Simulation summary

Boltzmann equation in PET-MAD, on a structure that the potential relaxed and DFT didn't predicts that cubic ZrPtSn (space group F-43m) (temperature: 300) has a ratio of the best direction's lattice thermal conductivity to the worst's at 300 K by the Boltzmann equation in a learned potential of 1.00, a mean lattice thermal conductivity with one isotope of each element at 300 K by the Boltzmann equation in a learned potential of 13.49 W/(m K), a mean width of the phonons, as a share of their frequency, at 300 K by the Boltzmann equation in a learned potential of 0.54 %, a share of the lattice thermal conductivity that is tunnelling between modes at 300 K by the Boltzmann equation in a learned potential of 0.49 %, a share of the heat-carrying phonons' scattering that is by four-phonon collisions at 300 K by the Boltzmann equation in a learned potential of 7.0 % and a free path beyond which half of the heat is carried at 300 K by the Boltzmann equation in a learned potential of 50.5 nm.

Boltzmann equation in PET-MAD, on a structure that the potential relaxed and DFT didn't predicts that CsRb2TlRe4Te8Se2 (space group R3) (temperature: 300) has a ratio of the best direction's lattice thermal conductivity to the worst's at 300 K by the Boltzmann equation in a learned potential of 1.07, a mean width of the phonons, as a share of their frequency, at 300 K by the Boltzmann equation in a learned potential of 6.90 %, a share of the lattice thermal conductivity that is tunnelling between modes at 300 K by the Boltzmann equation in a learned potential of 70.00 %, a share of the heat-carrying phonons' scattering that is by four-phonon collisions at 300 K by the Boltzmann equation in a learned potential of 16.0 % and a free path beyond which half of the heat is carried at 300 K by the Boltzmann equation in a learned potential of 11.9 nm.